Calculated properties

Formula  Symmetry  Case  Functional  Remark  Result
HfSn2GeO8  Cmmm  -  vdW-DF3-opt2  -  effective mass of electrons 0.27 m_e
TiTl2LiCl6(10-10) slab  P-3m1, #164  slab thickness = 11.9 Å  MS-PBEl  -  calculated VBM–CBM gap 0.9 eV
HfKBr3  P6_3/mmc, #194  -  DFT-r2SCAN  -  density 5.035 g cm⁻³; mean nearest-neighbor separation 2.921 Å; cell length a 7.932 Å; unit cell dimension c 5.535 Å; avg. distance from Br to its 2 NNs 2.772 Å
Sn2Co3Se2  R-3m, #166  substitutional lead impurity at the tin site (8-fold site), 1 out of 8  DFT (LDA)  -  DOS within ~0.4 eV of EF 0.701 states/eV per atom; spin polarization P close to the Fermi level 3.02 %; cell spin magnetic moment 3.117 μB; largest local magnetic moment (spin contribution) 0.266 μB
GaTi2  Cmcm, #63  substitutional molybdenum impurity at the titanium site (next to 4 Ga and 8 Ti), 1 out of 24  DFT-r2SCAN  -  substitution energy -0.1 eV
ZrHfCSb  P-3m1, #164  -  DFT-r2SCAN  -  cell length a 3.440 Å; unit cell dimension c 13.80 Å
AuInAs2  C2/m, #12  neutral gold vacancy defect, 36-atom supercell, referenced to the pure elements  DFT-HSE06  doubtful: it includes the strain energy of another functional's geometry  E_f 1.2 eV
BiSb5Se2Te7  P3m1, #156  neutral antimony vacancy defect (site 5 of 5), 45-atom supercell  HSE06+D3(BJ)  doubtful: the k-mesh, or the interpolation on it, may be too coarse  calculated widest band gap in the vicinity of the Fermi level 0.417 eV
Hg3BeTe4  Amm2, #38  -  mBJ  -  calculated widest band gap in the vicinity of the Fermi level 0.544 eV; calculated HOMO-LUMO gap 0.544 eV
PbY3C  Pm-3m, #221  substitutional antimony impurity at the lead site, 1 out of 8  PET-MAD-S 1.6 (machine-learned potential)  -  substitution energy -0.5 eV
ordered W0.5Mo1.5CuAl5  Cmmm, #65  neutral tungsten antisite on the molybdenum site (next to 12 Al), 32-atom supercell, referenced to the pure elements  DFT-PBEsol  -  E_f 0.6 eV
TaNbRu4Co2  P4/mmm  neutral Ta-on-Nb antisite, 32-atom cell, from the pure elements  DFT-PBEsol  -  E_f -0.2 eV
Sc4AsP2Se  P4/mmm, #123  -  DFT-r2SCAN  -  volume 20 Å3/atom
TiAgAl5  Cm  -  DFT-r2SCAN  -  cell length a 5.055 Å; lattice constant b 2.921 Å; unit cell dimension c 15.63 Å; density 4.207 g cm⁻³; mean nearest-neighbor separation 2.777 Å; avg. distance from Ag to its 6 NNs 2.770 Å
orthorhombic perovskite SnCdO3  -  -  DFT-PBEsol  -  effective mass of electrons 0.15 m_e
Bi2PbPo4  R-3m, #166  -  HISS  -  effective mass of electrons 0.07 m_e
Ti4C3O  Cmmm, #65  -  PBEsol+DMFT  -  largest long-lived d-shell local moment in the paramagnetic state 0.068 μB; max. d-shell μ_inst 1.501 μB
MnCo2Sn  Fm-3m  Ag substituting for Mn, 25% Ag  DFT-HSE06  -  DOS within ~0.4 eV of EF 0.376 states/eV per atom; spin polarization P close to the Fermi level -46.48 %; cell spin magnetic moment 26.87 μB; largest local magnetic moment (spin contribution) 4.147 μB
La3CuO6  -  (110) film, about 10 Å thick (on the ordered crystal's own axes)  DFT-HSE06  -  calculated VBM–CBM gap 2.2 eV
CoC4N2H8O4  C2/m, #12  neutral native hydrogen interstitial, 38-atom supercell  r²SCAN+D3(BJ)  -  calculated HOMO-LUMO gap 0.246 eV
La8AsTe4S3  R-3m  -  DFT-r2SCAN  -  DOS within ~0.4 eV of EF 0.459 states/eV per atom
CaAgBi  P63mc  (10-10) surface, 4.2 Å film  PET-OMAD-S (machine-learned potential)  -  γ_surf 0.8 J/m²
CoRh4(001) slab  C2/m, #12  slab thickness = 5.6 Å  SOGGA  -  DOS within ~0.2 eV of EF 2.049 states/eV per atom; spin polarization P close to the Fermi level -2.10 %; largest local magnetic moment (spin contribution) 1.739 μB
RuYSi  P4/nmm, #129  substitutional palladium impurity at the ruthenium site, 1 out of 8  DFT (LDA)  -  DOS within ~0.4 eV of EF 0.625 states/eV per atom
InCuAg4  Amm2, #38  -  PET-MAD-S 1.6 (machine-learned potential)  without LO-TO splitting  highest-frequency Γ mode without LO–TO splitting 172 cm-1
A15 IrNb3  -  substitutional lithium impurity at the iridium site, 1 out of 8  r²SCAN+SOC  -  DOS within ~0.4 eV of EF 0.723 states/eV per atom
Pd2Ge  P31m  Sn substituting for Pd (11-fold site), 1 in 18  HISS  -  DOS within ~0.4 eV of EF 0.175 states/eV per atom
Ba4SSe3  R-3m  (11-20) surface, 11.5 Å film  DFT-r2SCAN  -  electron affinity χ 2.0 eV
Sn3Pb4S5Se2  Cm, #8  substitutional germanium impurity at the tin site (site 1 of 3), 1 out of 9  DFT-PBEsol  -  calculated HOMO-LUMO gap 0.042 eV
ZnHg2STe2(100) slab  I-4m2, #119  slab thickness = 10.9 Å  DFT-r2SCAN  -  electron affinity χ 4.4 eV
ordered Cs0.4Li0.6At(010) slab  C2/m, #12  slab thickness = 7.2 Å  DFT-r2SCAN  -  γ_surf 0.1 J/m²
ζ-V4C3  -  -  DFT-HSE06  doubtful: it includes the strain energy of another functional's geometry  E_form -0.6 eV per atom